DFT results

r²SCAN run on V3GeC (Cmcm, orthorhombic) finished: compliances at 0 K (S11) = 4.83 1/TPa, compliances at 0 K (S22) = 6.83 1/TPa, compliances at 0 K (S33) = 3.09 1/TPa, compliances at 0 K (S12) = -2.84 1/TPa, compliances at 0 K (S13) = -0.72 1/TPa, compliances at 0 K (S23) = -1.32 1/TPa
r²SCAN run on tetrapalladium sulfide (Pd4S) (P-421c, tetragonal) finished: compliances at 0 K (S11 + S12) = 5.82 1/TPa, compliances at 0 K (S13) = -3.83 1/TPa, compliances at 0 K (S33) = 10.3 1/TPa
r²SCAN run on Ir2SrP2 (P3221, trigonal) finished: compliances at 0 K (S11 + S12) = 4.18 1/TPa, compliances at 0 K (S13) = -1.61 1/TPa, compliances at 0 K (S33) = 5.22 1/TPa
r²SCAN run on WSc6O12 (R-3, rhombohedral) finished: compliances at 0 K (S11 + S12) = 3.14 1/TPa, compliances at 0 K (S13) = -1.15 1/TPa, compliances at 0 K (S33) = 3.98 1/TPa
r²SCAN run on IrLu6O12 (R-3, rhombohedral) finished: compliances at 0 K (S11 + S12) = 3.29 1/TPa, compliances at 0 K (S13) = -1.24 1/TPa, compliances at 0 K (S33) = 4.61 1/TPa
r²SCAN run on paramelaconite (Cu4O3) finished: compliances at 0 K (S11 + S12) = 7.28 1/TPa, compliances at 0 K (S13) = -3.46 1/TPa, compliances at 0 K (S33) = 7.06 1/TPa
r²SCAN run on CuBa2O3 (Immm, orthorhombic) finished: compliances at 0 K (S11) = 9.92 1/TPa, compliances at 0 K (S22) = 8.88 1/TPa, compliances at 0 K (S33) = 8.49 1/TPa, compliances at 0 K (S12) = -2.65 1/TPa, compliances at 0 K (S13) = -2.84 1/TPa, compliances at 0 K (S23) = -2.51 1/TPa
r²SCAN run on Y5Ge3 (P63/mcm, hexagonal) finished: compliances at 0 K (S11 + S12) = 5.21 1/TPa, compliances at 0 K (S13) = -1.48 1/TPa, compliances at 0 K (S33) = 9.36 1/TPa
r²SCAN run on SrPd2Si2 (I4/mmm) finished: compliances at 0 K (S11 + S12) = 7.08 1/TPa, compliances at 0 K (S13) = -3.73 1/TPa, compliances at 0 K (S33) = 11.0 1/TPa
r²SCAN run on chalcopyrite SnBeAs2 (I-42d, tetragonal) finished: compliances at 0 K (S11 + S12) = 8.08 1/TPa, compliances at 0 K (S13) = -3.13 1/TPa, compliances at 0 K (S33) = 11.4 1/TPa
r²SCAN run on FeMnGe (P-3m1, trigonal) finished: compliances at 0 K (S11 + S12) = 3.44 1/TPa, compliances at 0 K (S13) = -1.35 1/TPa, compliances at 0 K (S33) = 10.2 1/TPa
r²SCAN run on Sn2Zn2Ba (P4/nmm, tetragonal) finished: compliances at 0 K (S11 + S12) = 12.6 1/TPa, compliances at 0 K (S13) = -5.57 1/TPa, compliances at 0 K (S33) = 17.2 1/TPa
r²SCAN run on β-tungsten monoboride (Cmcm, orthorhombic) finished: compliances at 0 K (S11) = 2.32 1/TPa, compliances at 0 K (S22) = 2.54 1/TPa, compliances at 0 K (S33) = 2.30 1/TPa, compliances at 0 K (S12) = -0.83 1/TPa, compliances at 0 K (S13) = -0.51 1/TPa, compliances at 0 K (S23) = -0.82 1/TPa
r²SCAN run on GdGaO3 (Pnma) finished: compliances at 0 K (S11) = 5.37 1/TPa, compliances at 0 K (S22) = 5.11 1/TPa, compliances at 0 K (S33) = 4.50 1/TPa, compliances at 0 K (S12) = -1.92 1/TPa, compliances at 0 K (S13) = -1.50 1/TPa, compliances at 0 K (S23) = -1.45 1/TPa
r²SCAN run on tetragonal barium tungstate finished: compliances at 0 K (S11 + S12) = 9.22 1/TPa, compliances at 0 K (S13) = -4.72 1/TPa, compliances at 0 K (S33) = 16.7 1/TPa
r²SCAN run on SnIn2ZnO6 (R3, rhombohedral) finished: compliances at 0 K (S11 + S12) = 2.93 1/TPa, compliances at 0 K (S13) = -1.35 1/TPa, compliances at 0 K (S33) = 5.87 1/TPa